First-principles data

* Mg2Cd3Se2Te3 (space group Imm2), neutral Cd vacancy (site 1 of 3), 30-atom cell: HSE06 hybrid DFT calculated largest eigenvalue gap in the neighborhood of the Fermi level 1.292 eV, calculated electronic gap between occupied and empty levels 0.000 eV, total spin moment per cell 2 Bohr magnetons, highest spin magnetic moment among all atomic sites 0.354 Bohr magnetons
* IrRh (space group Pmmn): r2SCAN+SOC D(E) averaged from about 0.4 eV below to about 0.4 eV above E_F 1.060 states/eV per atom
* monoclinic Nb2W2Mo3 (space group C2/m, No. 12), (001) surface plane, film 7.0 angstroms in thickness: DFT (PBEsol) electron work function 3.92 eV
* MgCo2P2 (space group Fmmm): LDA (VWN) calculated VBM–CBM gap 0.00 eV
* monoclinic Ba2Al3GaSe8 (space group Pm, No. 6): DFT-LDA m_e* 0.52 m0
* orthorhombic SrCa3FePtO8 (space group Amm2, No. 38): DFT (PBEsol) (remark: doubtful: the cell and its end members may not have kept one structure) excess enthalpy over a mechanical mixture of Cmmm Sr4FePtO8 and Cmmm Ca4FePtO8 8.003 meV per atom
* orthorhombic palladium sesquioxide (space group Cmmm, No. 65), neutral interstitial C atom, 30-atom supercell, Pd-rich conditions: r2SCAN+rVV10 (remark: doubtful: it includes the strain energy of another functional's geometry) defect formation enthalpy ΔH_f 1.76 eV
* trigonal AuNiBi2 (space group P-3m1, No. 164), (10-10) surface plane, film 3.8 angstroms in thickness: HSEsol+SOC calculated VBM–CBM gap 0.00 eV
* monoclinic InGa4Al2N7 (space group Cm, No. 8), neutral N vacancy defect (site 3 of 7), supercell of 42 atoms: DFT (PBEsol) (remark: doubtful: it relaxed to a cell whose proportions differ from the given one's by over 8%) total spin moment per cell 0.875 Bohr magnetons, highest spin magnetic moment among all atomic sites 0.089 Bohr magnetons
* tetragonal Ge4SiC (space group I-4m2, No. 119), Ga-for-Ge substitution (next to 2 C and 2 Ge), 1 out of 20: r2SCAN meta-GGA cell parameter a 3.693 Å, cell length c 16.13 Å, mean dopant–neighbour distance over the 4 closest atoms 2.290 Å, volume change per atom -0.258 %
* Sc2S (space group P63/mmc), (10-10) surface, 8.9 Å film: r2SCAN meta-GGA surface energy γ 1.34 J/m^2
* tetragonal CaPd2Ag4 (space group I4/mmm, No. 139), neutral native Ag interstitial, 28-atom cell, chemical potentials of the pure elements: optB86b-vdW (remark: doubtful: it includes the strain energy of another functional's geometry) defect formation enthalpy ΔH_f 2.51 eV
* LiLa2FeO6 (space group R-3), Rh substituting for Fe, 1 in 4: mBEEF (remark: not the ground state; doubtful: it includes the strain energy of another functional's geometry) energy of substitution 2.09 eV
* monoclinic BaCF (space group C2/m, No. 12), N-for-C substitution, 1 out of 8: r2SCAN meta-GGA calculated largest eigenvalue gap in the neighborhood of the Fermi level 2.945 eV, calculated electronic gap between occupied and empty levels 0.000 eV
* orthorhombic Rb2Mg3GeP4 (space group C222, No. 21), Si-for-P substitution, 1 out of 16: HSE06 hybrid DFT calculated largest eigenvalue gap in the neighborhood of the Fermi level 0.898 eV, calculated electronic gap between occupied and empty levels 0.898 eV, total spin moment per cell 1 Bohr magnetons, highest spin magnetic moment among all atomic sites 0.296 Bohr magnetons
* tetragonal Ti4Pd (space group I4/mmm, No. 139), W-for-Ti substitution (next to 1 Pd and 13 Ti), 1 out of 20: DFT (PBEsol) energy of substitution -0.29 eV